Computed values

Rh2CuZn3 [Cmmm], on the lattice of Rh2AgZn3 by revTPSS => density of electronic states g(E) within roughly 0.2 eV on either side of the Fermi level 0.190 states/eV per atom
monoclinic bismuth niobate (BiNbO4) [C2/c] by PET-MAD-S 1.6 (machine-learned potential) => B_0 118 GPa
cubic CoMgMnNi [F-43m] by PET-OMat-S (machine-learned potential) => heat of formation -0.03 eV atom⁻¹
orthorhombic Ag2GeHgSe2Te2 [Fmm2] by LDA => lowest q = 0 optical phonon frequency ν_opt (minus sign if imaginary) 14.78 cm-1
orthorhombic Pd5Zn [Cmmm] by HSE => heat of formation -0.33 eV atom⁻¹
cubic InPd3 [Pm-3m], ε_[001] = -1%, uniaxial by HSE => calculated E_g 0.00 eV
tetragonal germanium diselenide (GeSe2) [I-42d], under biaxial strain of +3% in the (110) plane by GGA-PBEsol => calculated E_g 1.46 eV; vs experiment: unstrained GeSe2 (amorphous): optical gap = 2.25 eV
monoclinic CaCl4Tl2 [C2/m] by HSE => calculated minimum vertical band gap 4.693 eV
cubic GaRu2W [Fm-3m] by r2SCAN-L => density of electronic states g(E) within roughly 0.2 eV on either side of the Fermi level 1.380 states/eV per atom, mean Fermi velocity ⟨v_F⟩ 2.085 10⁵ m/s
trigonal HfS6Si2 [P-31m] by PBE0 => calculated E_g 2.62 eV
tetragonal ordered Cs0.5K0.5HCl2 [I422] by LDA => atomic volume 24.3 Å^3/atom
triclinic ordered Si0.5Ge0.5O2 [P1], at a pressure of 6 GPa by MACE-MPA-0 (machine-learned potential) => atomic volume 12.0 Å^3/atom
hexagonal ordered Ba0.5Ca0.5Se [P6_3/mmc] by r²SCAN => lowest q = 0 optical phonon frequency ν_opt (minus sign if imaginary) 52.86 cm-1, relative permittivity ε_r (electronic contribution, averaged over directions) 5.035, polarization-averaged long-wavelength refractive index 2.244, birefringence (n_e − n_o) 0.093
trigonal Pb2SSnTe2 [P3m1], at a pressure of 1.5 GPa by LAK => atomic volume 33.4 Å^3/atom
rhombohedral ordered Cd0.125Hg0.5Zn0.375Te [R3m] by HSE => heat of formation -0.43 eV atom⁻¹
monoclinic Ga2S3Te2 [C2/m] by r2SCAN+rVV10 => heat of formation -0.42 eV atom⁻¹
hexagonal CSbZr2 [P6_3/mmc] by GGA-PBEsol (remark: without LO-TO splitting) => highest Γ-point phonon frequency 554 cm-1
tetragonal zircon bismuth vanadate [I4_1/amd], under biaxial strain of -0.8% in the (001) plane by HSE => calculated minimum vertical band gap 3.657 eV
monoclinic In2LuN4Sc [P2/m] by GGA-PBEsol => atomic volume 12.4 Å^3/atom
monoclinic ordered SrAl1.5Ga0.5S2Se2 [Pm] by GGA-PBEsol (remark: doubtful) => conduction-band effective mass 0.62 m_0
monoclinic GeLi2MgS2Se2 [C2] by GGA-PBEsol => polycrystalline longitudinal elastic wave velocity v_l 4.270 km/s, shear sound speed (polycrystalline) 2.157 km/s, θ_D from the mean sound velocity 255.9 K
tetragonal Cu2O2Sr [I4_1/amd], ε_[001] = +2%, uniaxial by GGA-PBEsol => static relative permittivity 13.9
hexagonal silver hydride (AgH) [P6_3/mmc] by WC (remark: without LO-TO splitting) => highest Γ-point phonon frequency 1030 cm-1
CsPbCO3F [P-6m2] by GGA-PBEsol => lowest q = 0 optical phonon frequency ν_opt (minus sign if imaginary) -46.14 cm-1, relative permittivity ε_r (electronic contribution, averaged over directions) 3.436, polarization-averaged long-wavelength refractive index 1.854, birefringence (n_e − n_o) -0.150